Computed values

Calculations on MnCo2Al3 (space group P4/mmm) with DFT (r2SCAN) yield an interband ε2 at 3 eV of 9.8 and an interband ε2 at 5 eV of 9.4.